Calculated properties

compound; space group; case; method; calculated band gap [eV]
Ta-W-Mo compound Ta2WMo8; #12; (100) surface, film thickness 15.5 Å; HSE06 hybrid DFT; 0.00